First-principles data

Task: estimate the r2SCAN meta-GGA result for monoclinic La4 Si2 Sn5 [P2/m].
Answer: magnetic moment per atom 0.00 μB per atom

Q: What does r2SCAN meta-GGA give for cubic Bi1 Ho1 Pt1 [F-43m] (remark: 4f moments left out)?
A: The magnetic moment per atom is 0.00 μB per atom.

Q: What does r2SCAN meta-GGA give for tetragonal Ca1 Cl4 Rb2 [I4/mmm]?
A: The magnetic moment per atom is 0.00 μB per atom.

Q: What does r2SCAN meta-GGA give for orthorhombic Ba7 Ir2 Na3 [Cmmm]?
A: The magnetic moment per atom is 0.00 μB per atom.